DFT results

wurtzite aluminum nitride (#186), nitrogen–germanium complex (N_i–Ge_Al), charge 0, atom: Al with 5 N at 1.91 to 2.03 Å, 2.0 Å from the defect | HSE06 ΔSCF on r2SCAN geometries (remark: such values missed their lab check, which had only other elements) | core-level Al 2p binding-energy shift (relative to the perfect crystal) 0.11 eV
diamond cubic silicon (#227), lithium–aluminum complex (Li_i–Al_Si), charge 0, atom: Al with 4 Si at 2.37 to 2.47 Å and 1 Li at 2.44 Å, part of the defect | r2SCAN ΔSCF (remark: such values missed their lab check, which had only other elements; one k-point can split like atoms by about 0.3 eV) | core-level Al 2p binding-energy shift (relative to Al on Si's site at charge -1) 0.56 eV | initial-state part of the Al 2p shift (relative to Al on Si's site at charge -1) 0.56 eV | final-state (screening) part of the Al 2p shift (relative to Al on Si's site at charge -1) 0.00 eV
fully strained Al0.25Ga0.75N epilayer on GaN(0001), Al atom (bonded to 3 N at 1.85 Å; 2.1 Å from the defect's centre; 1.2 Å into the Al0.25Ga0.75N from the interface at the N face (000-1) of GaN) at an N vacancy (charge +1; 0.9 Å into the GaN from the interface at the N face (000-1) of GaN) in a stack | HSE06 ΔSCF (remark: atoms' shifts narrowly missed their lab check; one small model of the interface; the alloy is an ordered stand-in; the frozen core made Al's shifts 12% off in test molecules) | core-level Al 2p binding-energy shift (relative to the same atom without the defect) 0.88 eV
α-Al2O3 (R-3c), Bi on Al's site, charge -2, atom: Al with 6 O at 1.89 to 2.18 Å, 2.8 Å from the defect | HSE06 ΔSCF on r2SCAN geometries (remark: such values missed their lab check, which had only other elements; less sure, as charge may have moved towards the hole) | core-level Al 2p binding-energy shift (relative to the perfect crystal) -0.95 eV
bilayer of a-HfO2 on top of a-Al2O3, Al atom (bonded to 3 O at 1.81 to 1.84 Å and 1 Hf at 2.90 Å; 1.6 Å from the defect's centre; 1.2 Å into the amorphous Al2O3 from the interface) at an O vacancy (charge 0; 0.5 Å into the amorphous Al2O3 from the interface) in a stack | r2SCAN ΔSCF on HSE06 geometries (remark: atoms' shifts narrowly missed their lab check; one small model of the interface; the frozen core made Al's shifts 12% off in test molecules) | core-level Al 2p binding-energy shift (relative to the mean line inside the amorphous Al2O3 without the defect) -1.47 eV
a-Al2O3/SnO(001) heterostructure, Al atom (bonded to 4 O at 1.71 to 1.93 Å; 2.0 Å into the amorphous Al2O3 from the interface) in a stack | r2SCAN ΔSCF on HSE06+D3(BJ) geometries (remark: atoms' shifts narrowly missed their lab check; one small model of the interface; the frozen core made Al's shifts 12% off in test molecules) | core-level Al 2p binding-energy shift (relative to the mean line inside the amorphous Al2O3) -0.73 eV
Al2SiO5 on GaN(0001), Al atom (bonded to 3 O at 1.70 to 1.84 Å and 1 N at 1.86 Å; 0.8 Å into the amorphous Al2SiO5 from the interface at the N face (000-1) of GaN) in a stack | r2SCAN ΔSCF on HSE06 geometries (remark: atoms' shifts narrowly missed their lab check; one small model of the interface; the frozen core made Al's shifts 12% off in test molecules) | core-level Al 2p binding-energy shift (relative to the mean line inside the amorphous Al2SiO5) -0.88 eV
bilayer of a-ZrO2 on top of a-Al2O3, Al atom (bonded to 4 O at 1.71 to 1.85 Å; 2.7 Å from the defect's centre; 4.4 Å into the amorphous Al2O3 from the interface) at an O vacancy (charge +2; 5.2 Å into the amorphous Al2O3 from the interface) in a stack | PBEsol ΔSCF on HSE06 geometries (remark: atoms' shifts narrowly missed their lab check; one small model of the interface; includes a wider rearrangement of the stack; the frozen core made Al's shifts 12% off in test molecules) | core-level Al 2p binding-energy shift (relative to the mean line inside the amorphous Al2O3 without the defect) 1.17 eV | initial-state part of the Al 2p shift (relative to the mean line inside the amorphous Al2O3 without the defect) 1.19 eV | final-state (screening) part of the Al 2p shift (relative to the mean line inside the amorphous Al2O3 without the defect) -0.02 eV
amorphous Al2O3 film on bixbyite-phase In2O3(001), Al atom (bonded to 6 O at 1.83 to 2.16 Å; 4.4 Å into the amorphous Al2O3 from the interface) in a stack | HSE06 ΔSCF (remark: atoms' shifts narrowly missed their lab check; one small model of the interface; the frozen core made Al's shifts 12% off in test molecules) | core-level Al 2p binding-energy shift (relative to the mean line inside the amorphous Al2O3) 0.35 eV
bilayer of a-Al2O3 on top of a-In3GaZn2O8, Al atom (bonded to 4 O at 1.72 to 1.84 Å; 2.1 Å from the defect's centre; 1.9 Å into the amorphous Al2O3 from the interface) at an O vacancy (charge 0; 0.1 Å into the amorphous In3GaZn2O8 from the interface) in a stack | r2SCAN ΔSCF on HSE06 geometries (remark: atoms' shifts narrowly missed their lab check; one small model of the interface; not converged with the cell's size; the frozen core made Al's shifts 12% off in test molecules) | core-level Al 2p binding-energy shift (relative to the mean line inside the amorphous Al2O3 without the defect) -0.02 eV
amorphous Al2O3 on amorphous SiO2, Al atom (bonded to 3 O at 1.73 to 1.87 Å and 1 Al at 2.58 Å; 1.2 Å from the defect's centre; 3.8 Å into the amorphous Al2O3 from the interface) at an O vacancy (charge 0; 4.4 Å into the amorphous Al2O3 from the interface) in a stack | r2SCAN ΔSCF on HSE06 geometries (remark: atoms' shifts narrowly missed their lab check; one small model of the interface; includes a wider rearrangement of the stack; atoms move off their sites; the frozen core made Al's shifts 12% off in test molecules) | core-level Al 2p binding-energy shift (relative to the mean line inside the amorphous Al2O3 without the defect) -1.05 eV
Al0.25Ga0.75N(0001)–Al2O3 interface structure, Al atom (bonded to 3 O at 1.75 to 1.85 Å and 1 Al at 2.66 Å; 1.7 Å from the defect's centre; 4.6 Å into the amorphous Al2O3 from the interface at the Ga face (0001) of Al0.25Ga0.75N) at an O vacancy (charge 0; 4.8 Å into the amorphous Al2O3 from the interface at the Ga face (0001) of Al0.25Ga0.75N) in a stack | PBEsol ΔSCF on HSE06 geometries (remark: atoms' shifts narrowly missed their lab check; one small model of the interface; the glass has partly ordered; atoms move off their sites; the frozen core made Al's shifts 12% off in test molecules; includes this model's interface dipole) | core-level Al 2p binding-energy shift (relative to the mean line inside the Al0.25Ga0.75N without the defect) 0.25 eV | initial-state part of the Al 2p shift (relative to the mean line inside the Al0.25Ga0.75N without the defect) 0.05 eV | final-state (screening) part of the Al 2p shift (relative to the mean line inside the Al0.25Ga0.75N without the defect) 0.20 eV